Computed values

α-Al2O3 in R-3c, interstitial As
functional: r2SCAN with HSE06 band edges
number of singly occupied orbitals in the +5 charge state: 0.00
number of singly occupied orbitals in the +3 charge state: 0.00
number of singly occupied orbitals in the +1 charge state: 0.00
number of singly occupied orbitals in the -1 charge state: 0.00
number of singly occupied orbitals in the -2 charge state: 1
number of singly occupied orbitals in the -3 charge state: 0.00

baddeleyite (ZrO$_{2}$), complex formed by a Nb-on-Zr substitution and a Zr vacancy defect
functional: PBE0
remark: the host may rearrange around Nb_Zr–v_Zr(0)
ε(0/3-) − E$_{v}$: 2.20 eV

Ca2Co12P7 in P-6, (11-20) surface, ending in Co over Ca2P
functional: r²SCAN
E$_{vac}$ − E$_{F}$: 3.06 eV

GdAl$_{x}$Sc$_{1-x}$O$_{3}$ (x = 0.25) in Pnma, no. 62, random alloy
functional: r²SCAN
atomic volume: 12.0 Å^3/atom

LiSCN in Pnma, no. 62, (011) face, top layer S, then Li
functional: r²SCAN
surface energy σ: 0.09 J m-2

CuPt-ordered GaInP$_{2}$ in R3m, no. 160, O-on-P substitution, crystallographic site 3a located at 0, 0, 0.62
functional: HSE06
ε(+/0) − E$_{v}$: 1.22 eV
E$_{c}$ − ε(+/0): 0.27 eV
ε(0/-) − E$_{v}$: 1.27 eV
E$_{c}$ − ε(0/-): 0.21 eV

K2Pb(SO4)2 in R-3m, F on O's site, site 6c at 0 0 0.33, in the growth that favours it most
functional: r2SCAN with HSE06 band edges
E$_{f}$(q = +1, E$_{F}$ = E$_{VBM}$): -1.85 eV
E$_{f}$(q = 0, E$_{F}$ = E$_{VBM}$): 2.01 eV
E$_{f}$(q = -1, E$_{F}$ = E$_{VBM}$): 4.30 eV

KGaBr4 in R3c, (11-20) surface, ending in 2 Br over Br, from the bulk band edges
functional: HSE06
ionization potential: 7.99 eV

Al$_{2}$CTe in I$\bar{4}$2d, no. 122, neutral Te vacancy defect, Te-rich regime
functional: r²SCAN
formation enthalpy: 3.33 eV

chalcopyrite ZnGeN$_{2}$, (101) face, top layer half a plane of N, then Zn, from the bulk band edges
functional: r²SCAN
ionization potential: 6.26 eV

MgB$_{2}$C$_{2}$ in Cmce, no. 64
functional: r2SCAN with HSE06 band edges
p-type doping limit above the VBM: 0.47 eV
n-type pinning energy below the conduction band minimum: -0.31 eV

Cd$_{x}$Zn$_{1-x}$Se (x = 0.114) in P6$_{3}$mc, no. 186, random alloy
functional: r2SCAN+rVV10
avg. NN spacing (Cd–Se): 2.61 Å
avg. NN spacing (Zn–Se): 2.45 Å

RbMoO$_{6}$I in Pna2$_{1}$, no. 33, Sr-on-Rb substitution
functional: r2SCAN with HSE06 band edges
remark: further charges may be stable
number of singly occupied orbitals in the +1 charge state: 0.00
number of singly occupied orbitals in the 0 charge state: 1

Ga$_{2}$PdMg$_{3}$Y$_{3}$ in P$\bar{6}$2m, no. 189, neutral Ga vacancy defect, Ga-rich regime
functional: r²SCAN
ΔE$_{f}$ without atomic relaxation: 2.25 eV
total magnetic moment change ΔM: 0.0 μB

O3-RhNaO$_{2}$, Ca-on-Na substitution
functional: r2SCAN with HSE06 band edges
remark: further charges may be stable
ε(+/0) − E$_{v}$: 2.49 eV
E$_{c}$ − ε(+/0): 0.73 eV

HgMgSe$_{2}$ in P$\bar{4}$m2, no. 115, F-on-Se substitution
functional: r2SCAN+rVV10 with HSE06 band edges
ε(+/-) − E$_{v}$: 1.29 eV
E$_{c}$ − ε(+/-): 0.22 eV

NiPdO3 in R-3, (0001) surface, ending in Ni over 3 O
functional: r2SCAN+U
change in distance of the outermost Ni atoms from the slab midplane on relaxation: -0.44 Å

CdCu$_{2}$SiTe$_{2}$Se$_{2}$ in Fmm2, no. 42, Te vacancy defect, at the defect's most favorable μ limit
functional: r2SCAN+rVV10 with HSE06 band edges
midgap formation energy: 1.86 eV

Zn$_{7}$MgSe$_{8}$ in F$\bar{4}$3m, no. 216
functional: r²SCAN
minimum zinc–selenium bond distance d$_{min}$: 2.45 Å
minimum magnesium–selenium bond distance d$_{min}$: 2.53 Å

AlN, complex formed by a B-on-Al substitution and a Li-on-Al substitution
functional: r²SCAN
remark: the host may rearrange around B_Al–Li_Al(+2); the host may rearrange around B_Al–Li_Al(+1)
ε(2+/+) − E$_{v}$: -0.54 eV

AlFeLa$_{3}$S$_{7}$ in P6$_{3}$, no. 173, migration of the Fe vacancy, ion charge: 2, path: the easiest
functional: r2SCAN on a learned potential's paths
diffusion barrier: 0.47 eV

FeCo2Al3 in P4/mmm, (100) surface, ending in FeCo2 over 3 Al
functional: r²SCAN
E$_{vac}$ − E$_{F}$: 4.33 eV

Sr2Bi2O5 in P21/m, O vacancy, site 4f at 0.17 0.51 0.41, in the growth that favours it most
functional: r2SCAN with HSE06 band edges
remark: further charges may be stable
E$_{f}$(q = +2, E$_{F}$ = E$_{VBM}$): -2.18 eV
E$_{f}$(q = +1, E$_{F}$ = E$_{VBM}$): -0.69 eV
E$_{f}$(q = 0, E$_{F}$ = E$_{VBM}$): 1.20 eV

YLuO$_{3}$ in Ia$\bar{3}$, no. 206, random alloy
functional: HSE06
theoretical fundamental gap including spin–orbit effects: 5.31 eV
theoretical lowest direct bandgap: 5.51 eV
theoretical bowing constant of the band gap: 0.18 eV
SOC-corrected bandgap bowing parameter: 0.47 eV